formula & space group & system & theory & remark & result \\
\hline
rhombohedral RuInMg2O6 & R3 & - & LDA+U, by the generalised Bloch theorem & - & E(lowest collinear) − E(spin spiral) via the generalized Bloch theorem 2.1 meV per magnetic atom; pitch length of the magnetic spiral calculated with the generalized Bloch theorem 15 Å \\
Gd2Ni2O5 & P-1 & - & r²SCAN+U & - & density ρ 7.45 g/cc; formation energy with respect to competing phases 96 meV atom⁻¹ \\
orthorhombic AlCdCuTe3 & P222 & spin polarisation off & r²SCAN+rVV10 & - & enthalpy of formation -0.42 eV per atom \\
orthorhombic GaBiO3 & Pmc21 & - & DFT (r2SCAN) & - & density ρ 8.44 g/cc; formation energy with respect to competing phases 42 meV atom⁻¹; cohesive energy 4.39 eV per atom \\
monoclinic RhGaF6 & P21/c & - & DFT (r2SCAN) & - & net spin moment 0.00 μB/atom \\
trigonal AlSc3N4 & P3m1 & - & DFT (r2SCAN) & the magnetic order is undecided & net spin moment 0.01 μB/atom \\
orthorhombic IrPaY (103) & Pnma & - & DFT (r2SCAN) & - & workfunction 3.34 eV \\
tetragonal AgCu5P2 & P4/mmm & - & r²SCAN+rVV10 & - & net spin moment 0.00 μB/atom \\